Calculated properties

Calculations on BaLaAuS3 [Cmcm, #63] with r2SCAN+rVV10 yield an elastic stiffness constant C44 of 9.8 GPa, an elastic stiffness constant C55 of 28.5 GPa and an elastic stiffness constant C66 of 39.5 GPa. Calculations on CuPtAsSe2 [Cmc21, #36] with DFT (r2SCAN) yield an enthalpy of formation of -0.41 eV/atom. With DFT (r2SCAN), we obtain for Ti2NiGe2 [C2/m, #12] a net magnetic moment μ of 0.03 μB/atom. With r2SCAN+U+rVV10, we obtain for V2Te2O7F2 [P-1, #2] an EFG tensor eigenvalue Vzz for V of 3.92 ×10²¹ V/m², an EFG asymmetry (V) of 0.37, a V quadrupolar coupling magnitude of 4.92 MHz, a highest-frequency V NQR line of 1.04 MHz, an EFG tensor eigenvalue Vzz for Te of -48.5 ×10²¹ V/m² and an EFG asymmetry (Te) of 0.33.